subsurface carbon occupying an interstitial position in Al-terminated NiAl(100), 1.5 carbon atoms per nm², in the most stable of the sites lying 2.15 to 4.3 Å under the surface by rev-vdW-DF2 → vibrational frequency of C in the fixed host (lowest of three modes) 538 cm⁻¹, vibrational frequency of C in the fixed host (middle of three modes) 564 cm⁻¹, vibrational frequency of C in the fixed host (highest of three modes) 813 cm⁻¹